[r²SCAN+rVV10//rev-vdW-DF2] surface reaction HBr* + O* → OH* + Br* on the Mo(110) surface (remark: the same calculation in rev-vdW-DF2 missed its lab check): activation energy Ea (reference: reactants adsorbed separately) = 0.01 eV
[rev-vdW-DF2] step in which surface-bound Al(CH₃CH(CH₂)CH₃)3 and TiBr₄ react to leave Al(CH₃CH(CH₂)CH₃)3Br and TiBr₃ bound to the aluminum-terminated (110) face of gamma-TiAl (remark: this method missed its lab check; the saddle is only one stage's, and another may be higher; DFT didn't follow the whole path): activation energy Ea (reference: reactants adsorbed separately) = 0.57 eV
[rev-vdW-DF2] the reaction Ni(tmeda)Cl2* + SiH3* → Ni(tmeda)Cl* + SiH3Cl* on Ni-terminated δ-Ni2Si(100) (axes b < a < c), tmeda: tetramethylethylenediamine (remark: this method missed its lab check): activation energy Ea (reference: reactants adsorbed separately) = 1.30 eV
[r²SCAN+rVV10//rev-vdW-DF2] reaction Ir(hfac)* + H* → Ir* + Hhfac* on Ir(211), Hhfac: hexafluoroacetylacetone (enol), hfac: hexafluoroacetylacetonate (remark: the same calculation in rev-vdW-DF2 missed its lab check; the saddle is only one stage's, and another may be higher; DFT didn't follow the whole path): activation energy Ea (reference: reactants adsorbed separately) = 1.96 eV
[r²SCAN+rVV10//rev-vdW-DF2] reaction Ru(Me-amd)2* + O* → Ru(CH3NC(CH2)NCH3)(Me-amd)* + OH* on Ru(10-11), Me-amd: N,N'-dimethylacetamidinate (remark: the same calculation in rev-vdW-DF2 missed its lab check; a lower path, on which other bonds change too, may exist): activation energy Ea (reference: reactants adsorbed separately) = 1.43 eV
[r²SCAN+rVV10//rev-vdW-DF2] the reaction Al(CH3CH(CH2)CH3)2* + TaF5* → Al(CH3CH(CH2)CH3)2F* + TaF4* on Al-terminated Al3Ta(110) (remark: the same calculation in rev-vdW-DF2 missed its lab check; the top lies below the separated reactants or products): activation energy Ea (reference: reactants adsorbed separately) = -0.05 eV
[rev-vdW-DF2] the reaction cyclo[CCHCHCHCH]* + O* → cyclo[CCCHCHCH]* + OH* on Rh(211) (remark: this method missed its lab check): activation energy Ea (reference: reactants adsorbed separately) = 1.50 eV
[optB88-vdW//rev-vdW-DF2] *TaNF₂ + *H → *TaNF + *HF step over N-terminated ε-phase TaN(10-11) (remark: the same calculation in rev-vdW-DF2 missed its lab check; the saddle is only one stage's, and another may be higher; freeing the products takes more than this barrier; DFT didn't follow the whole path; a reactant or product has no intact minimum): activation energy Ea (reference: reactants adsorbed separately) = 3.18 eV
[r²SCAN+rVV10//rev-vdW-DF2] formation of ScCl₂* and AlCl* from ScCl₃* and Al* on the Al/Sc-terminated Al₃Sc (111) facet (remark: the same calculation in rev-vdW-DF2 missed its lab check): activation energy Ea (reference: reactants adsorbed separately) = 0.94 eV
[RPBE//rev-vdW-DF2] the reaction NH3* + O* → NH2* + OH* on Ni(111) (remark: a lower minimum lies just before the saddle): activation energy Ea (reference: reactants adsorbed separately) = 1.07 eV
[optB88-vdW//rev-vdW-DF2] step Si₃H₈* + F* → SiH₃SiH₂SiH₂* + HF* on the Si-terminated (111) facet of the C54 phase of TiSi₂ (remark: the same calculation in rev-vdW-DF2 missed its lab check): activation energy Ea (reference: reactants adsorbed separately) = 1.55 eV
[r²SCAN+rVV10//rev-vdW-DF2] surface step Ti(NH₂)Cl₃* + H* → Ti(NH₂)Cl₂* + HCl* on the N/Ti-terminated (100) face of TiN (remark: the same calculation in rev-vdW-DF2 missed its lab check; freeing the products takes more than this barrier; only an estimate, as no saddle converged; a reactant or product has no intact minimum): activation energy Ea (reference: reactants adsorbed separately) = 2.31 eV
[r²SCAN+rVV10//rev-vdW-DF2] surface reaction AlH(CH₃)₂Cl* + RuCl₃* ⟶ Al(CH₃)₂Cl* + RuHCl₃* on the Al-terminated RuAl(100) slab (remark: the same calculation in rev-vdW-DF2 missed its lab check; a bond is so stretched that an adsorbate may be little more than its pieces; the barrier may be far too high, as the path may not begin at the reactant's lowest pose): activation energy Ea (reference: reactants adsorbed separately) = 0.61 eV
[RPBE//rev-vdW-DF2] reaction MoCp2(NH)* + H* → MoCp(NH)* + CpH* on Mo/N-terminated β-Mo2N(001) (remark: the program warned about an electronic state; a lower path, on which other bonds change too, may exist): activation energy Ea (reference: reactants adsorbed separately) = 1.35 eV
[r²SCAN+rVV10//rev-vdW-DF2] the reaction RhH* + H* → Rh* + H2* on Si-terminated MnP-type RhSi(011) (axes b < a < c) (remark: the same calculation in rev-vdW-DF2 missed its lab check; the saddle is only one stage's, and another may be higher; DFT didn't follow the whole path): activation energy Ea (reference: reactants adsorbed separately) = 1.14 eV
[RPBE//rev-vdW-DF2] WBr₅(a) + BH₂(a) → WBr₄(a) + BH₂Br(a) on a W(110) surface (remark: only an estimate, as no saddle converged): activation energy Ea (reference: reactants adsorbed separately) = 0.32 eV
[rev-vdW-DF2] cyclo[CCHCH₂CHCHCHCHCH]_ad + O_ad → cyclo[CCCH₂CHCHCHCHCH]_ad + OH_ad on the (111) surface of Cu (remark: this method missed its lab check): activation energy Ea (reference: reactants adsorbed separately) = 0.75 eV
[RPBE//rev-vdW-DF2] reaction of adsorbed Al(CH₃CH(CH₂)CH₃)2 with adsorbed RhCl(CO)₂ to give adsorbed Al(CH₃CH(CH₂)CH₃)2Cl and Rh(CO)₂ on the Al/Rh-terminated (110) surface of RhAl: activation energy Ea (reference: reactants adsorbed separately) = 0.48 eV
[r²SCAN+rVV10//rev-vdW-DF2] reaction of adsorbed Al(CH₃CH(CH₂)CH₃)2 with adsorbed NiCl₂ to give adsorbed Al(CH₃CH(CH₂)CH₃)2Cl and NiCl on the Al/Ni-terminated (110) surface of NiAl (remark: the same calculation in rev-vdW-DF2 missed its lab check; the saddle has no imaginary mode on a rigid slab): activation energy Ea (reference: reactants adsorbed separately) = 0.38 eV
[rev-vdW-DF2] the reaction WCl6* + SiI3* → WCl5* + SiClI3* on Si-terminated tetragonal WSi2(112) (remark: this method missed its lab check; only an estimate, as no saddle converged; further bonds break past the saddle): activation energy Ea (reference: reactants adsorbed separately) = 1.17 eV
[optB88-vdW//rev-vdW-DF2] surface reaction MoI₄* + SiH₃* ⟶ MoI₃* + SiH₃I* on the Si-terminated Mo₃Si(110) slab (remark: the same calculation in rev-vdW-DF2 missed its lab check; a lower minimum lies just before the saddle; only an estimate, as no saddle converged): activation energy Ea (reference: reactants adsorbed separately) = 1.06 eV
[rev-vdW-DF2] the reaction ScCl* + H* → Sc* + HCl* on Sc/Si-terminated ScSi(010) (axes c < a < b) (remark: this method missed its lab check; the program warned about an electronic state; freeing the products takes more than this barrier; probably too high; only an estimate, as no saddle converged; a reactant or product has no intact minimum): activation energy Ea (reference: reactants adsorbed separately) = 2.94 eV
[rev-vdW-DF2] surface reaction TiF₄* + AlI₃* ⟶ AlFI₃* + TiF₃* on the Al-terminated Al₃Ti(110) slab (remark: this method missed its lab check; only an estimate, as no saddle converged; further bonds break past the saddle): activation energy Ea (reference: reactants adsorbed separately) = 2.41 eV
[optB88-vdW//rev-vdW-DF2] reaction TiCpCl3* + SiCl3* → TiCpCl2* + SiCl4* on Si-terminated TiSi(210) (axes b < c < a) (remark: the same calculation in rev-vdW-DF2 missed its lab check; the top lies below the separated reactants or products): activation energy Ea (reference: reactants adsorbed separately) = 1.06 eV